Sc2Ru3Ni3C2 (#115), -1% biaxial strain parallel to (001) by DFT-PBE -> DOS near EF (about ±0.2 eV) 0.639 states/eV per atom, strain energy per atom 3.068 meV/atom, ⟨σ∥⟩ (tension positive) -3.971 GPa
MoAl5 (#182) by DFT-PBE -> formation energy per atom -0.24 eV per atom